Calculated properties

Calculations on the reaction NH2* + H2S → SH* + NH3 (surface group's replacement) on amorphous Si3N4 with 4.3 NH2 and 4.3 NH per nm² (1.16 nm² supercell) with rev-vdW-DF2//r²SCAN+rVV10 (remark: not checked against measurements; includes a rearrangement after desorption; its edge-sharing tetrahedra may be unusually reactive; one patch of a glass that a learned potential made; the by-product is still bonded) yield a desorption energy of the gas-phase product of -0.26 eV.
With HSE06-D3(BJ)//r²SCAN+rVV10 with a CCSD(T) cluster correction, we obtain for the etch step (*O)3SiF + HF(g) + H2O(g) → (*O)2SiF2 + *OH + H2O(g) (HF breaking the Si-O back bond, with H2O as the proton's relay; biaxially strained by -4%) on α-cristobalite SiO2(101) surface with 4.9 single silanols/nm² (1.50 nm² surface cell) (remark: not checked against measurements; a better way to the gas may need less) a desorption energy of the gas-phase product of 0.33 eV.
With HSE06-D3(BJ)//r²SCAN+rVV10 with a CCSD(T) cluster correction, we obtain for the etch step (*Si)3Si(OH) + H2O(g) + H2O(g) → (*Si)2Si(OH)2 + *SiH + H2O(g) (H2O breaking the Si-Si back bond, with a second H2O as the proton's relay) on OH-Si(111) (every atop Si site bearing one OH) (1.15 nm² surface cell) (remark: not checked against measurements; a better way to the gas may need less) a desorption energy of the gas-phase product of 0.72 eV.